transition-state theory on r²SCAN+rVV10 gives the reaction [C6H6N]* + TiBr4 → Br* + [C6H6N]TiBr3 at a full inhibitor layer of aniline (bound by aniline → C6H6N* + ½ H2; 5.4 per nm²), less one molecule per cell, on clean (111) facet of Cu (1.48 nm² supercell, gas pressure 10 Pa) (remark: not checked against measurements; a lower path may exist; from a constrained structure, not a true saddle; the top may be a constrained point on the way into the layer; with estimated vibrations) an Arrhenius parameter Ea for the rate constant from the adsorbed state at 400 °C of 1.29 eV, a base-10 logarithm of the Arrhenius A factor for reaction from the adsorbed precursor state in s⁻¹ at 400 °C of 12.7, a base-10 logarithm of the unimolecular rate constant from the adsorbed state in s⁻¹ at 400 °C of 3.1 and a log10 of the reaction probability per surface collision at 400 °C of -11.6.